DFT results

We ran HSE06 on AgSc3Ru2Te3 (Imm2) and found that its calculated band gap is 0.27 eV.

We ran an optimally tuned hybrid with spin-orbit coupling on CsPF6 (cesium hexafluorophosphate) (R-3m) and found that its calculated band gap is 14.25 eV.

When Mn2MoAl (Fm-3m) is calculated with r2SCAN, the density is 6.68 g/cm³, the cohesive energy is 4.06 eV/atom and the states at Fermi level is 0.408 per eV per atom.

We ran G0W0 from r²SCAN, before the exciton on antifluorite sodium telluride and found that its calculated band gap by G0W0, before the exciton is 4.02 eV.